two-atom system of uncharged Br and Au in free space, lowest electronic state found, relative to the separated-atom limit by scalar-relativistic Hartree-Fock (remark: not checked against measurements) → E_int at R = 0.35 Å 9457.7 eV, E_int at R = 0.4 Å 6521.3 eV, E_int at R = 0.45 Å 4603.1 eV, E_int at R = 0.5 Å 3274.4 eV, E_int at R = 0.6 Å 1734.7 eV, E_int at R = 0.7 Å 997.5 eV
an isolated pair of neutral Be and Bi atoms, lowest electronic state found, relative to the separate atoms by scalar-relativistic ωB97M-V (remark: not checked against measurements; lacks spin-orbit coupling, which matters here) → E_int at R = 0.8 Å 129.5 eV, E_int at R = 0.9 Å 82.69 eV, E_int at R = 1 Å 54.19 eV, E_int at R = 1.1 Å 36.29 eV, E_int at R = 1.2 Å 24.65 eV, E_int at R = 1.3 Å 16.85 eV
an isolated pair of neutral Li and Y atoms, lowest electronic state found, relative to the separate atoms by scalar-relativistic ωB97M-V (remark: not checked against measurements) → E_int at R = 0.8 Å 73.01 eV, E_int at R = 0.9 Å 48.94 eV, E_int at R = 1 Å 32.90 eV, E_int at R = 1.1 Å 22.08 eV, E_int at R = 1.2 Å 14.85 eV, E_int at R = 1.3 Å 10.06 eV
two-atom system of uncharged P and Sn in free space, lowest electronic state found, relative to the separated-atom limit by scalar-relativistic CCSD(T) (remark: not checked against measurements) → E_int at R = 0.6 Å 818.8 eV, E_int at R = 0.7 Å 499.2 eV, E_int at R = 0.8 Å 300.6 eV, E_int at R = 0.9 Å 184.9 eV, E_int at R = 1 Å 117.6 eV, E_int at R = 1.1 Å 76.88 eV
two-atom system of uncharged Ne and Hf in free space, lowest electronic state found, relative to the separated-atom limit by scalar-relativistic MP2 (remark: not checked against measurements; lacks spin-orbit coupling, which matters here) → E_int at R = 1.6 Å 5.853 eV, E_int at R = 1.8 Å 2.684 eV, E_int at R = 2 Å 1.351 eV, E_int at R = 2.2 Å 0.787 eV, E_int at R = 2.4 Å 0.503 eV, E_int at R = 2.6 Å 0.327 eV
two-atom system of uncharged Ar and Ag in free space, lowest electronic state found, relative to the separated-atom limit by scalar-relativistic CCSD(T) (remark: not checked against measurements) → E_int at R = 0.3 Å 5960.4 eV, E_int at R = 0.35 Å 4082.7 eV, E_int at R = 0.4 Å 2849.4 eV, E_int at R = 0.45 Å 2056.3 eV, E_int at R = 0.5 Å 1523.2 eV, E_int at R = 0.6 Å 890.6 eV
two-atom system of uncharged Se and Sb in free space, lowest electronic state found, relative to the separated-atom limit by scalar-relativistic ωB97M-V (remark: not checked against measurements) → E_int at R = 0.7 Å 856.3 eV, E_int at R = 0.8 Å 522.6 eV, E_int at R = 0.9 Å 319.9 eV, E_int at R = 1 Å 200.3 eV, E_int at R = 1.1 Å 128.9 eV, E_int at R = 1.2 Å 84.57 eV
two-atom system of uncharged Cd and Sb in free space, lowest electronic state found, relative to the separated-atom limit by scalar-relativistic LDA (remark: not checked against measurements) → E_int at R = 0.8 Å 681.9 eV, E_int at R = 0.9 Å 433.2 eV, E_int at R = 1 Å 278.4 eV, E_int at R = 1.1 Å 178.3 eV, E_int at R = 1.2 Å 114.2 eV, E_int at R = 1.3 Å 73.33 eV